{"formula": "Cu2ZnGeSeS2Te", "sg": "No. 8", "xc": "WC", "remark": "doubtful: it includes the strain energy of another functional's geometry", "ΔE_mix vs. Cm Cu2ZnGeS3Te and Cm Cu2ZnGeSe3Te [meV atom⁻¹]": 8.821}